DFT results

Ge3N4 [I-43d], (100) surface, ending in half a plane of N over Ge, from the bulk band edges; DFT (r2SCAN); ionization potential 6.17 eV